Simulation summary

compound  space group  case  method  calculated widest gap near the Fermi level [eV]  calculated gap between filled and empty levels [eV]
Mg₂ZnO₃  P4₂/mmc, #131  substitutional Cd impurity at the Zn site, 1/8 substitution  HSE06 hybrid DFT  3.606  3.606